| Compound | Functional | Remark | Energy change on exchange with a surface atom [eV] |
|---|---|---|---|
| isolated Zr adatom on Al(110) | r2SCAN+rVV10 | the adatom is metastable, as it's lower once it enters or rearranges the surface | -1.366 |
| a single Ir adatom on Nb(100) | r2SCAN+rVV10 | - | 0.573 |
| single W adatom on the Cu_0.75Pb_0.25 top layer of Cu(111) | r2SCAN+rVV10 | the adatom is metastable, as it's lower once it enters or rearranges the surface; functionals disagree on its spin; the added element's arrangement is assumed | -1.242 |
| isolated Si adatom on Ta(100) | r2SCAN+rVV10 | - | 1.994 |
| individual cobalt adatom on a two-monolayer pseudomorphic copper film on Rh(111) | DFT (PBEsol) | the added element's arrangement is assumed | -0.581 |